- zinc blende boron nitride, conduction electrons: PBEsol on HSE06 bands (remark: The power factor isn't converged with the carriers' mesh of wavevectors) 300 K drift mobility 1500 cm²/(V s), μ$_w$ (300 K) 1200 cm²/(V s), diffusivity at 300 K 39 cm²/s, τ$_m$(300 K) 310 fs, percentage of resistivity due to acoustic-phonon scattering, rounded to the nearest 5 percent 70, conductivity effective mass at 300 K 0.37 m₀
- 2H beta-gallium selenide, holes: PBEsol on HSE06 bands + SOC drift mobility along the a axis at 300 K 44 cm²/(V s), carrier drift mobility in the c direction at 300 K 240 cm²/(V s)
- chalcopyrite copper aluminum disulfide in No. 122, holes: PBEsol on HSE06 bands + SOC 300 K drift mobility 57 cm²/(V s), μ$_w$ (300 K) 73 cm²/(V s), diffusivity at 300 K 1.5 cm²/s, τ$_m$(300 K) 42 fs, percentage of resistivity due to acoustic-phonon scattering, rounded to the nearest 5 percent 5, conductivity effective mass at 300 K 1.3 m₀
- chalcopyrite cadmium germanium phosphide, conduction electrons: PBEsol on HSE06 bands 300 K drift mobility 3400 cm²/(V s), μ$_w$ (300 K) 130 cm²/(V s), diffusivity at 300 K 88 cm²/s, τ$_m$(300 K) 240 fs, percentage of resistivity due to acoustic-phonon scattering, rounded to the nearest 5 percent 5, conductivity effective mass at 300 K 0.12 m₀